First-principles data

Within r²SCAN+rVV10, triclinic Sc3Ge6SbTe12 (space group P-1) is found to have a shear modulus of 28 GPa and an E-modulus of 67 GPa.